Calculated properties

CaScIn6 (P4/mmm) by PET-OMat-S (machine-learned potential) -> elastic tensor component C44 21.47 GPa, polycrystalline Poisson's ratio ν (Hill average) 0.315, longitudinal wave velocity of the polycrystalline aggregate 3.262 km/s, polycrystalline shear wave velocity 1.696 km/s, Debye temperature ΘD from the average sound velocity 192.8 K
Ru₇Ge₃Si (P6̄m2, hexagonal) by MACE-MPA-0 (machine-learned potential) -> elastic tensor component C44 40.98 GPa, polycrystalline Poisson's ratio ν (Hill average) 0.428, longitudinal wave velocity of the polycrystalline aggregate 5.334 km/s, polycrystalline shear wave velocity 1.886 km/s, Debye temperature ΘD from the average sound velocity 260.5 K
MnAl₂B₂ (P4/mbm, tetragonal) by hybrid DFT (HSE06) (remark: doubtful) -> elastic tensor component C44 64.42 GPa, polycrystalline Poisson's ratio ν (Hill average) 0.226, longitudinal wave velocity of the polycrystalline aggregate 8.361 km/s, polycrystalline shear wave velocity 4.973 km/s, Debye temperature ΘD from the average sound velocity 752.3 K
TaNi₇ (P6̄m2, hexagonal) by SevenNet-l3i5 (machine-learned potential) -> elastic tensor component C44 57.38 GPa, polycrystalline Poisson's ratio ν (Hill average) 0.359, longitudinal wave velocity of the polycrystalline aggregate 5.271 km/s, polycrystalline shear wave velocity 2.473 km/s, Debye temperature ΘD from the average sound velocity 367.2 K
FePtNi₂ (P4/mmm, tetragonal) by EAM (force field) -> elastic tensor component C44 97.80 GPa, polycrystalline Poisson's ratio ν (Hill average) 0.365, longitudinal wave velocity of the polycrystalline aggregate 4.507 km/s, polycrystalline shear wave velocity 2.080 km/s, Debye temperature ΘD from the average sound velocity 308.3 K
LiLuRhSb (F4̄3m, cubic) by DFT (r2SCAN) -> elastic tensor component C44 75.16 GPa, polycrystalline Poisson's ratio ν (Hill average) 0.280, longitudinal wave velocity of the polycrystalline aggregate 4.385 km/s, polycrystalline shear wave velocity 2.425 km/s, Debye temperature ΘD from the average sound velocity 310.4 K
ZnTiBr₆ (R3̄, rhombohedral) by PET-MAD-S 1.6 (machine-learned potential) -> elastic tensor component C44 14.03 GPa, polycrystalline Poisson's ratio ν (Hill average) 0.269, longitudinal wave velocity of the polycrystalline aggregate 3.208 km/s, polycrystalline shear wave velocity 1.803 km/s, Debye temperature ΘD from the average sound velocity 200.5 K
In₄GaBN₆ (P3, trigonal) by GFN1-xTB (tight binding) -> elastic tensor component C44 36.79 GPa, polycrystalline Poisson's ratio ν (Hill average) 0.313, longitudinal wave velocity of the polycrystalline aggregate 5.089 km/s, polycrystalline shear wave velocity 2.656 km/s, Debye temperature ΘD from the average sound velocity 365.3 K
HfWZr₂C₄ (R3̄m, rhombohedral) by PET-MAD-S 1.6 (machine-learned potential) -> elastic tensor component C44 185.6 GPa, polycrystalline Poisson's ratio ν (Hill average) 0.224, longitudinal wave velocity of the polycrystalline aggregate 6.620 km/s, polycrystalline shear wave velocity 3.950 km/s, Debye temperature ΘD from the average sound velocity 566.5 K
InGaSb₂ (P3m1, trigonal) by DFT (LDA) -> elastic tensor component C44 20.74 GPa, polycrystalline Poisson's ratio ν (Hill average) 0.283, empirical-model Hv 3.798 GPa, longitudinal wave velocity of the polycrystalline aggregate 3.812 km/s, polycrystalline shear wave velocity 2.096 km/s, Debye temperature ΘD from the average sound velocity 221.3 K
TiRhCoSn (R3m, rhombohedral) by PET-OMat-S (machine-learned potential) -> elastic tensor component C44 59.93 GPa, polycrystalline Poisson's ratio ν (Hill average) 0.325, longitudinal wave velocity of the polycrystalline aggregate 5.368 km/s, polycrystalline shear wave velocity 2.735 km/s, Debye temperature ΘD from the average sound velocity 368.0 K
CoCu2In3 (P-3m1) by PET-OMat-S (machine-learned potential) -> elastic tensor component C44 19.71 GPa, polycrystalline Poisson's ratio ν (Hill average) 0.394, longitudinal wave velocity of the polycrystalline aggregate 3.648 km/s, polycrystalline shear wave velocity 1.524 km/s, Debye temperature ΘD from the average sound velocity 202.0 K
Hf₄Ta₄MnFe₇ (P4̄3m, cubic) by DFT-PBEsol -> elastic tensor component C44 63.52 GPa, maximum site-projected spin moment 0.670 μB, polycrystalline Poisson's ratio ν (Hill average) 0.341, longitudinal wave velocity of the polycrystalline aggregate 4.809 km/s, polycrystalline shear wave velocity 2.363 km/s, Debye temperature ΘD from the average sound velocity 325.4 K
Kr (Fm3̄m, cubic) by HSE06+D3 -> elastic tensor component C44 1.29 GPa, polycrystalline Poisson's ratio ν (Hill average) 0.272
MgHf2B6 (P6/mmm), on the lattice of MgTi2B6 by PET-OMat-S (machine-learned potential) -> elastic tensor component C44 275.0 GPa, polycrystalline Poisson's ratio ν (Hill average) 0.167, longitudinal wave velocity of the polycrystalline aggregate 8.594 km/s, polycrystalline shear wave velocity 5.435 km/s, Debye temperature ΘD from the average sound velocity 860.8 K
Hg₂MgSeTe₂ (P3m1, trigonal), constrained to the Hg₂CdSeTe₂ lattice by DFT (r2SCAN) -> elastic tensor component C44 12.04 GPa, polycrystalline Poisson's ratio ν (Hill average) 0.326, longitudinal wave velocity of the polycrystalline aggregate 2.997 km/s, polycrystalline shear wave velocity 1.524 km/s, Debye temperature ΘD from the average sound velocity 158.0 K